Simulation summary

With PBE+U, we obtain for Ag5CrO4 (Pmn2_1, No. 31) an E_form of -0.66 eV atom⁻¹.
Calculations on Hg2PCl (P3m1) with r²SCAN yield an E_form of -0.18 eV atom⁻¹.
Calculations on BaSrBi (Imm2, No. 44) with LDA (remark: doubtful: it includes the strain energy of another functional's geometry) yield an E_form of -0.86 eV atom⁻¹.
With rSCAN, we obtain for Ba2SnTiO6 (P4/mmm, No. 123) (remark: doubtful: it includes the strain energy of another functional's geometry) an E_form of -2.94 eV atom⁻¹.
With PET-OMat-S (machine-learned potential), we obtain for KCu4S3 (P4/mmm, No. 123) an E_form of -0.42 eV atom⁻¹.
With MACE-MPA-0 (machine-learned potential), we obtain for a sheet of PbTaVS6 an E_form of -0.63 eV atom⁻¹.
Calculations on Ti2S3Se (P3m1) with PET-OMAD-S (machine-learned potential) (remark: doubtful: it includes the strain energy of another functional's geometry) yield an E_form of -1.17 eV atom⁻¹.
With PBEsol, we obtain for Ta3Co3Ge2Si (P-6) an E_form of -0.50 eV atom⁻¹.
Calculations on ordered In0.5Al0.5P (P-4m2, No. 115) with PET-MAD-S 1.6 (machine-learned potential) yield an E_form of -0.54 eV atom⁻¹.
Calculations on Hf2Pt2S7Se (Cm, No. 8) with PBE+rVV10L (remark: doubtful: it includes the strain energy of another functional's geometry) yield an E_form of -0.92 eV atom⁻¹.
With BLYP, we obtain for Sr2ZrSnO6 (I4/m, No. 87) an E_form of -2.91 eV atom⁻¹.
With revPBE+D3(BJ), we obtain for BiSbTe3 (R3m, No. 160) (R3m ordered phase, 50% dissimilar pairs) (remark: doubtful: it includes the strain energy of another functional's geometry) an E_form of -0.19 eV atom⁻¹.
With PBE, we obtain for IrRu3O8 (Cmmm, No. 65) an E_form of -1.00 eV atom⁻¹.
Calculations on ReSSe (P-3m1, No. 164) with optB88-vdW yield an E_form of -0.24 eV atom⁻¹.
With LDA, we obtain for RuRh (R-3m, No. 166) (remark: doubtful: it includes the strain energy of another functional's geometry) an E_form of 0.09 eV atom⁻¹.
With RPBE, we obtain for Ba2Fe2OS2F2 (I4/mmm, No. 139) (remark: doubtful: it includes the strain energy of another functional's geometry) an E_form of -2.15 eV atom⁻¹.
Measurements on LaB6 (Pm-3m) find a formation enthalpy of -400 kJ/mol (cubic hexaboride). With PBE, we obtain for LaB6 (Pm-3m, No. 221) an E_form of -0.56 eV atom⁻¹.
With PET-OMat-S (machine-learned potential), we obtain for SnSi4C5 (P3m1) an E_form of 0.06 eV atom⁻¹.
With LDA, we obtain for HfNb7N8 (P2/m) an E_form of -1.75 eV atom⁻¹.
Calculations on TbCoB4 (Pbam) with PBE yield an E_form of -0.58 eV atom⁻¹.
With r²SCAN, we obtain for YBiO2Te (I4mm) (remark: doubtful: it includes the strain energy of another functional's geometry) an E_form of -2.15 eV atom⁻¹.
With PBE, we obtain for ErCo4As12 (Im-3, No. 204) an E_form of -0.35 eV atom⁻¹.
With PBE, we obtain for Ba2ZnCoP3 (C2/m, No. 12) an E_form of -0.69 eV atom⁻¹.
With LDA, we obtain for PbSi3Ge4 (P3m1, No. 156) (remark: doubtful: it includes the strain energy of another functional's geometry) an E_form of 0.15 eV atom⁻¹.
With revPBE, we obtain for Nb6ZnSn (Pm-3, No. 200) (remark: doubtful: it includes the strain energy of another functional's geometry) an E_form of -0.02 eV atom⁻¹.
Calculations on Hf2ZrSe6 (Immm, No. 71) with MACE-MPA-0 (machine-learned potential) (remark: doubtful: it relaxed to a cell whose proportions differ from the given one's by over 8%) yield an E_form of -1.01 eV atom⁻¹.
With SCAN, we obtain for LiMnPO4 (I-4, No. 82) (remark: doubtful: it includes the strain energy of another functional's geometry) an E_form of -2.47 eV atom⁻¹.
With PBE+U, we obtain for SrTlMnO4 (P212121) an E_form of -1.98 eV atom⁻¹.
With MACE-MPA-0 (machine-learned potential), we obtain for VSnTiSe6 (P3m1, No. 156) (remark: doubtful: it includes the strain energy of another functional's geometry) an E_form of -0.65 eV atom⁻¹.
With LDA, we obtain for Al3B3N4Sb2 (P3m1, No. 156) (remark: doubtful: it includes the strain energy of another functional's geometry) an E_form of -0.03 eV atom⁻¹.
With PBEsol+D3, we obtain for MgCd3Zn2Te6 (P3m1, No. 156) (remark: doubtful: it includes the strain energy of another functional's geometry) an E_form of -0.28 eV atom⁻¹.
With PBEsol, we obtain for Si5GeN8 (Cc) (remark: doubtful: it includes the strain energy of another functional's geometry) an E_form of -1.08 eV atom⁻¹.